amorphous InGaZnO4 of low density (4.75 g/cm³), O atom (bonded to 1 In and 2 Ga; to 1 In, 2 Ga and 1 Zn without the defect; 3.22 Å from the defect) at interstitial H (charge -1; as a hydroxyl; nearest metals In at 2.5 Å, Zn at 2.5 Å, In at 2.8 Å, Ga at 2.9 Å and In at 3.0 Å) by DFT (r2SCAN) (remark: such values missed their lab check; a learned potential made the glass; metals trap two of the electrons, and in HSE06 such forms are almost never as stable as charge +1) → quadrupole coupling C_Q of ¹⁷O -3.65 MHz, field-gradient asymmetry η 0.60
amorphous In-Ga-Zn-O (In:Ga:Zn = 3:1:2), O atom (bonded to 2 In and 1 Zn; 2.81 Å from the defect) at interstitial H (charge +1; as a hydroxyl; nearest metals In at 2.4 Å, In at 2.6 Å, In at 2.8 Å, In at 2.9 Å and In at 3.4 Å) by DFT (r2SCAN) (remark: such values missed their lab check; a learned potential made the glass; the sign means little, as η is near 1) → quadrupole coupling C_Q of ¹⁷O 3.13 MHz, field-gradient asymmetry η 0.90
amorphous In-Ga-Zn-O (In:Ga:Zn = 1:1:2), O atom (bonded to 1 In, 1 Ga and 1 Zn at 1.86 to 2.13 Å), defect-free, quenched sample 5 by r2SCAN with semicore states (remark: such values missed their lab check; a learned potential made the glass) → quadrupole coupling C_Q of ¹⁷O 4.50 MHz
amorphous In-Ga-Zn-O (In:Ga:Zn = 2:1:3), O atom (bonded to 2 In, 1 Ga and 1 Zn; 2.81 Å from the defect) at an O vacancy holding one H (charge -1; as H on metal; the missing O was bonded to 1 In, 2 Ga and 1 Zn; nearest metals Ga at 1.3 Å, In at 1.7 Å, Zn at 2.7 Å, Ga at 3.1 Å and Zn at 3.3 Å) by LAK on r2SCAN geometries (remark: such values missed their lab check; a learned potential made the glass; metals trap two of the electrons, and in HSE06 such forms are almost never as stable as charge +1) → quadrupole coupling C_Q of ¹⁷O 2.40 MHz
amorphous gallium zinc oxide with an atomic Ga:Zn ratio of 2:1, O atom (bonded to 1 Ga and 2 Zn at 1.81 to 2.06 Å), defect-free, quenched sample 2 by r2SCAN with semicore states (remark: such values missed their lab check; a learned potential made the glass) → quadrupole coupling C_Q of ¹⁷O 5.12 MHz
amorphous In-Ga-Zn-O (In:Ga:Zn = 2:1:2), O atom (bonded to 3 Zn at 1.90 to 1.92 Å), defect-free, quenched sample 2 by DFT (r2SCAN) (remark: such values missed their lab check; a learned potential made the glass) → quadrupole coupling C_Q of ¹⁷O 3.20 MHz, field-gradient asymmetry η 0.38
amorphous In-Ga-Zn-O (In:Ga:Zn = 1:2:1), O atom (bonded to 1 In, 2 Ga and 1 Zn; 3.33 Å from the defect) at an O vacancy (charge 0; the missing O was bonded to 1 In and 2 Ga; nearest metals In at 1.6 Å, Ga at 1.7 Å, Ga at 2.9 Å, In at 3.1 Å and Zn at 3.4 Å) by HSE06 on r2SCAN geometries (remark: such values missed their lab check; a learned potential made the glass; includes a lasting rearrangement of the glass) → quadrupole coupling C_Q of ¹⁷O -1.77 MHz
amorphous In-Ga-Zn oxide (In:Ga:Zn = 1:3:2), O atom (bonded to 3 Ga; 2.71 Å from the defect) at an O vacancy holding one H (charge +1; as H on metal; the missing O was bonded to 3 Ga; nearest metals Ga at 1.7 Å, Ga at 1.9 Å, Ga at 2.0 Å, Zn at 3.5 Å and Zn at 3.5 Å) by DFT (r2SCAN) (remark: such values missed their lab check; a learned potential made the glass) → quadrupole coupling C_Q of ¹⁷O 6.23 MHz, field-gradient asymmetry η 0.57
amorphous In-Ga-Zn oxide (In:Ga:Zn = 4:2:3), O atom (bonded to 4 Zn; 3.35 Å from the defect) at an O vacancy holding one H (charge +1; as H on metal; the missing O was bonded to 1 In, 1 Ga and 2 Zn; nearest metals Zn at 1.9 Å, Zn at 2.0 Å, Ga at 2.9 Å, Ga at 3.0 Å and In at 3.7 Å) by HSE06 on r2SCAN geometries (remark: such values missed their lab check; a learned potential made the glass; includes a lasting rearrangement of the glass) → quadrupole coupling C_Q of ¹⁷O -1.45 MHz
amorphous Ga2O3, O atom (bonded to 3 Ga; 2.56 Å from the defect) at interstitial H (charge -1; as a hydroxyl; nearest metals Ga at 2.0 Å, Ga at 2.5 Å, Ga at 2.5 Å, Ga at 3.1 Å and Ga at 3.7 Å) by DFT (r2SCAN) (remark: such values missed their lab check; a learned potential made the glass; metals trap two of the electrons, and in HSE06 such forms are almost never as stable as charge +1) → quadrupole coupling C_Q of ¹⁷O 5.39 MHz, field-gradient asymmetry η 0.66
amorphous indium gallium oxide with an atomic In:Ga ratio of 1:5, O atom (bonded to 2 In and 1 Ga; 3.09 Å from the defect) at interstitial H (charge -1; as H on metal; nearest metals Ga at 1.7 Å, In at 2.0 Å, Ga at 3.1 Å, Ga at 3.2 Å and Ga at 3.2 Å) by DFT (r2SCAN) (remark: such values missed their lab check; a learned potential made the glass; usually not the lowest form at this charge; includes a lasting rearrangement of the glass) → quadrupole coupling C_Q of ¹⁷O 5.38 MHz, field-gradient asymmetry η 0.21
amorphous In-Ga-Zn oxide (In:Ga:Zn = 3:2:1), O atom (bonded to 3 In and 1 Ga; 3.21 Å from the defect) at an O vacancy (charge +2; the missing O was bonded to 2 In and 1 Ga; nearest metals In at 2.0 Å, In at 2.4 Å, Ga at 2.6 Å, Ga at 3.0 Å and Ga at 3.4 Å) by LAK on r2SCAN geometries (remark: such values missed their lab check; a learned potential made the glass) → quadrupole coupling C_Q of ¹⁷O 2.84 MHz